DFT results

Crystal	System	Method	Formation energy with Fermi level at valence band top (charge -1) [eV]
tetragonal NbYO4	Nb(i) center, in the growth regime where the defect forms most readily	r2SCAN with HSE06 band edges	8.29